Simulation summary

Q: What does PBEsol at r²SCAN's lattice give for the V_{O}-H_{i} associate in sapphire (aluminium oxide) (C2-symmetric defect with net charge +1) (remark: the H fills the vacancy)?
A: The mean distance from H to 2 Al neighbours (for the defect's H) is 1.907 Å.

Q: What does HSE06 at r²SCAN's lattice give for Sc on Al's site next to interstitial H in wurtzite AlN (P63mc) (charge -1, Cs symmetry)?
A: The mean distance from H to 2 Al neighbours (for the defect's H) is 1.786 Å.